DFT results

Within r2SCAN meta-GGA, Zr<sub>2</sub>RhIn<sub>8</sub> intermetallic (space group P4/mmm, #123) is found to have an average volume per atom of 21.9 Å3/atom.